Computed values

1. Pd₃S(110) (Cmcm) on a Cu(100) (Fm3̄m) substrate, fit 4: r2SCAN+rVV10 work of separation 2.91 J/m², shortest distance across 2.42 Å, contact potential 0.305 eV
2. Cu₂SnTe₃(010) (Imm2) on a BaSiO₃(001) (P2₁2₁2₁) substrate: r2SCAN+rVV10 (remark: this method failed a lab check: work of separation) work of separation 0.354 J/m²
3. Ir(100) (Fm3̄m) on a CdP₂(100) (Pna2₁) substrate: r2SCAN+rVV10 (remark: this method failed a lab check: work of separation) work of separation 2.73 J/m²
4. AlGaAs₂(112) (P4̄m2) [zincblende (110)] on a SnO₂(100) (P4₂/mnm) substrate, fit 2: r2SCAN+rVV10 work of separation 1.14 J/m², shortest distance across 1.76 Å, interface dipole -0.722 eV
5. Hf₅Te₄(110) (I4/m) on a Ca₂Ge(001) (Pnma) substrate: r2SCAN+rVV10 (remark: this method failed a lab check: work of separation) work of separation 0.965 J/m²
6. Im-3m Ta(110) on Fd-3m YPt2(110): r2SCAN+rVV10 work of separation 4.29 J/m², shortest distance across 2.49 Å, contact potential 0.575 eV
7. P-4m2 AlInAs2(100) [zincblende (110)] on Cmcm Gd3NbO7(100): r2SCAN+rVV10 work of separation 1.60 J/m², shortest distance across 1.76 Å, interface dipole 2.31 eV
8. Ti₅Si₃(0001) (P6₃/mcm) on an Al₂TiO₅(011) (Cmcm) substrate: r2SCAN+rVV10 (remark: this method failed a lab check: work of separation) work of separation 1.35 J/m²
9. LiZnP(110) (F4̄3m) on an YScO₃(100) (Pnma) substrate, fit 2: r2SCAN+rVV10 work of separation 1.35 J/m², shortest distance across 1.89 Å, interface dipole 0.464 eV
10. MgSe(100) (Fm3̄m) on a SiGe(110) (F4̄3m) substrate: r2SCAN+rVV10 work of separation 0.660 J/m², shortest distance across 2.45 Å, interface dipole -1.07 eV
11. InP(111)B (F4̄3m) on a Ga₂O₃(0001) (R3̄c) substrate: r2SCAN+rVV10 work of separation 1.29 J/m², shortest distance across 2.08 Å, interface dipole -0.670 eV
12. SrMg₂Bi₂(0001) (P3̄m1) on a Xe(111) (Fm3̄m) substrate, fit 2: r2SCAN+rVV10 work of separation 0.137 J/m², shortest distance across 3.61 Å, interface dipole 0.305 eV